Compound, System, Functional, Remark, "SD over samples of E_f,min + Em,LR, q = +1 [eV]"
interstitial hydrogen in amorphous indium tin zinc oxide (In:Sn:Zn = 1:1:1), "EF = E_CBM, μ = ½E(H₂)", DFT (r2SCAN), "a learned potential made the glass; the activation energy is too high, to judge by measurements on In-Ga-Zn oxides", 0.11